{"compound": "a Ga dangling bond (backed by two As and one O) near the interface of Al2O3 on cation-terminated In0.5Ga0.5As(001)", "system": "0.5 Å into the In0.5Ga0.5As from interface 2, the lower cation-terminated (001) face of In0.5Ga0.5As against Al2O3, total charge 0, reaction: among the atoms of Ga-H + H′2, a step that breaks In-H and H-H and forms Ga-H, In-O and H-H", "method": "r²SCAN", "remark": "one path at one site in one model; a more direct path may be much lower; not checked against measurements", "energy of the transition state relative to the neutral passivated site alone and H2 in the gas [eV]": 0.90}
{"compound": "germanium dangling bond with two Si back-bonds and one Ge back-bond near the SiO2/Si0.5Ge0.5(001) interface, Si0.5Ge0.5 relaxed", "system": "0.9 Å into the Si0.5Ge0.5 from interface 1, total charge 0, reaction: Ge-H + H′2 → Ge-H′ + HH′", "method": "RPBE", "remark": "one path at one site in one model; HSE06 and r2SCAN have different tops; the same calculation in HSE06 missed its lab check", "energy of the transition state relative to the neutral passivated site alone and H2 in the gas [eV]": 3.48}